formula, space group, system, method, result
RuIr4, No. 87, "(100) slab, film thickness 15.1 Å", DFT (PBEsol), surface energy 3.76 J/m²
GdNiAl, No. 189, "(10-10) slab, film thickness 5.9 Å", DFT (PBEsol), mean distance to the nearest neighbour 2.589 Å; distance between the film's outermost nuclei 4.768 Å; shortest distance between two atoms 2.453 Å